Simulation summary

According to transition-state theory on optB88-vdW//r2SCAN+rVV10, the reaction O-H* + RuO4 → O-RuO3(OH)* at a full inhibitor layer of butyl(dimethylamino)dimethylsilane (bound by SiMe2(nBu)(NMe2) + H* → SiC6H15* + C2H7N; 2.1 per nm²) on non-crystalline SiO2 with 4.1 surface OH groups per square nanometer (1.45 nm² slab cell, gas phase at 10 Pa) (remark: not checked against measurements; one patch of a glass that a learned potential made; the slab has a lower form; with estimated vibrations) has a common logarithm of the forward reaction rate coefficient (per second, from the adsorbed state) at 250 °C of -2.5.

According to r2SCAN-D4//ωB97X-D3(BJ), the gas-phase dissociative ionization e⁻ + Ta(O)Me2 → Ta(O)Me⁺ + CH3 + 2 e⁻ (remark: not checked against measurements) has a thermochemical threshold at 0 K of 10.54 eV.

According to ωB97M-V//ωB97X-D3(BJ), the gas-phase dissociation HC3N⁻ → CHCC⁻ + N (parent molecule: cyanoacetylene) (remark: not checked against measurements; a ground state's spin is unsure) has an energy of dissociation at 0 K of 6.62 eV.

At the LAK on r2SCAN geometries level, a Zn atom (bonded to 4 O at 1.88 to 2.36 Å) in amorphous InGaZnO4 of low density (5.24 g/cm³) (defect-free, quenched sample 3) (remark: such values missed their lab check; a learned potential made the glass) shows a ⁶⁷Zn quadrupolar coupling constant C_Q of 33.9 MHz.

At the optB88-vdW//rev-vdW-DF2 level, the reaction SiBr2N(CH3)2* → N(CH3)2* + SiBr2* on Si-terminated tetragonal MoSi2(112) (remark: not checked against measurements) shows a ΔE of reaction with adsorbates at infinite separation of 0.12 eV.

At the PBEsol + Landauer transport level, Si at the Σ3 symmetric tilt GB (coherent twin, plane (112), axis [1-10]) in bcc Mo (occupying Mo lattice sites, 2.74 solutes per nm²) (remark: the same calculation in r2SCAN missed its lab check on pure metals' clean boundaries; may not be converged) shows a solute contribution to the specific grain boundary resistance of 0.256 fΩ m², an areal resistance of 0.905 fΩ m², an average reflection probability R of 52.9 % and a ballistic Landauer conductance per unit area of 0.5842 ×10¹⁵ S/m².

At the r2SCAN on r2SCAN+rVV10 geometries level, one He atom in AlN in the amorphous state (diffusion bottleneck in one simulation cell, ring of 4 Al + 4 N, center 1.26 Å from the nearest unperturbed host atom, closest contact d(He–Al) = 2.00 Å) (remark: not checked against measurements; a learned potential made the glass; bonds of the glass change) shows an Ea for permeation (highest transition state on the easiest route through the glass vs. the free gas) of 2.70 eV and an overall diffusion barrier along the optimal minimum-energy path (MEP) through the glass, referenced to the lowest-energy site of 2.39 eV.

According to scalar-relativistic r2SCAN, an isolated pair of neutral Fe and Ba atoms (lowest electronic state found, spin-unrestricted) has a number of spin-up minus spin-down electrons with the atoms 0.3 Å apart of 2, a number of spin-up minus spin-down electrons with the atoms 0.35 Å apart of 2, a number of spin-up minus spin-down electrons with the atoms 0.45 Å apart of 2, a number of spin-up minus spin-down electrons with the atoms 0.6 Å apart of 2, a number of spin-up minus spin-down electrons with the atoms 0.7 Å apart of 0.00 and a number of spin-up minus spin-down electrons with the atoms 0.8 Å apart of 0.00.

At the HSE06 hybrid DFT level, HfO2:Al,Ta (3.12 and 3.12 cat%, respectively) in the monoclinic P21/c phase (fully relaxed Hf30AlTaO64 supercell, one special quasi-random structure) (remark: not checked against measurements) shows a theoretical band-gap energy (counting any defect levels) of 5.3 eV.

According to ωB97M-V/SMD//B3LYP-D4 with no outer waters, the aqueous conversion of [MoO2(C3H5O3)(OH)(H2O)] (distorted octahedral, singlet, ligand bound by 1 alcohol O and 1 carboxyl O, protonated at carboxyl O) to [MoO(C3H4O3)(OH)2(H2O)] (octahedral, singlet, ligand bound by 1 alcohol O and 1 carboxyl O) (balanced by liquid water; ligand, in any protonation state: L-lactate) (remark: not checked against measurements) has a change in standard Gibbs free energy at 25 °C of 13.1 kJ mol⁻¹.

According to DFT (PBEsol), chlorine displaced off-center from the molybdenum lattice site in Al8Mo3 in No. 12 (the 4i Mo site, cell with β = 101°) (remark: not checked against measurements; may not be converged with the cell's size) has a ΔEf relative to the most stable Cl site (Al-rich limit set by E_f = 0 for a native defect) of 0.00 eV, a ΔEf relative to the most stable Cl site (Mo-rich limit set by E_f = 0 for a native defect) of 1.04 eV and a relative formation energy of Cl (most stable site = 0) at chemical potentials midway between the two limits of 0.00 eV.

At the ωB97M-V with measured sublimation enthalpies and rev-vdW-DF2's formation energy of the solid level, the reaction 3 AlH3(N(CH3)3)(g) + Ni(CH2CHCH2)2(g) → NiAl3(s) + 3 N(CH3)3(g) + 2 CH3CHCH2(g) + 7/2 H2(g) (remark: this method missed its lab check) shows a reaction enthalpy ΔH at T = 298 K of -3.42 eV.